| crystal | symmetry | functional | result |
|---|---|---|---|
| Bi1 Cu4 In3 | Pmm2, No. 25 | MVS | density of states within about 0.4 eV of the Fermi level 0.351 states/eV per atom |
| In1 Pt2 U1 | I4/mmm, No. 139 | PBEsol+SOC | density of states within about 0.4 eV of the Fermi level 1.479 states/eV per atom; largest spin moment on one atom 0.650 μB; largest orbital moment on one atom, in size 0.752 μB |